Simulation summary

MgMnC2O6 (R-3)
functional: r2SCAN+rVV10
largest local magnetic moment (spin contribution): 4.469 μ_B

La4Se3SF4 (Fmm2)
functional: vdW-DF2
heat of formation: -3.3 eV per atom

MgZrPdZn (F-43m)
functional: PET-OMat-S (machine-learned potential)
remark: without LO-TO splitting
highest optical phonon frequency at Γ: 250 cm-1

Na2LaInTe4 (P2/m)
functional: MACE-MPA-0 (machine-learned potential)
mean atomic volume: 33 Å³ per atom